DFT results

According to HSE06, the nitrogen-on-oxygen substitutional defect in InGaZnO₄ (amorphous, low density, 5.24 g/cm³) (on O site, pre-defect bond distances to Ga/Zn/In = 1.83/1.98/2.05 Å) (remark: a learned potential made the glass; not checked against measurements, and a related check on crystals missed; one site in one model) has a reaction energy E_r for occupying the vacant O site from ½N₂ (charge state going from 0 to -1, electron chemical potential at the CBM, negative if downhill) of 0.75 eV and a reaction energy E_r for occupying the vacant O site from ½N₂ (charge state going from +2 to -1, electron chemical potential at the CBM, negative if downhill) of -0.40 eV.